Q: What does HSE06 on r²SCAN geometries give for an O atom (bonded to 2 Ga and 1 Zn; 3.12 Å from the defect) at an O vacancy holding two H (charge +2; as one H on metal and a hydroxyl; the missing O was bonded to 2 In and 1 Ga; nearest metals Ga at 1.8 Å, In at 2.3 Å, In at 2.4 Å, Ga at 3.2 Å and In at 3.4 Å) in amorphous InGaZnO4 of low density (5.24 g/cm³) (remark: such values missed their lab check; a learned potential made the glass)?
A: The quadrupole coupling C_Q of ¹⁷O is -4.90 MHz.